We ran rev-vdW-DF2 on CH$_3$CHC adsorbed on the Al/Cu-terminated (001) surface of η2-CuAl, indexed with b < c < a and found that its minimum adsorbate–surface C–Al distance is 2.02 Å, its maximum C-C bond length within the adsorbate is 1.50 Å and its d(C–H) in the adsorbate is 1.10 Å.

We ran rev-vdW-DF2 on Ru(chd)(CO)3 adsorbed on Al-terminated RuAl(100) precovered with 1.2 chd per nm² (1.61 nm² cell, chd: 1,3-cyclohexadiene) and found that its minimum adsorbate–surface C–Al distance is 2.06 Å, its minimum adsorbate–surface O–Al distance is 1.93 Å, its length of the longest Ru-C bond within the adsorbed species is 2.25 Å, its maximum C-C bond length within the adsorbate is 1.53 Å and its length of the longest C-O bond within the adsorbed species is 1.29 Å.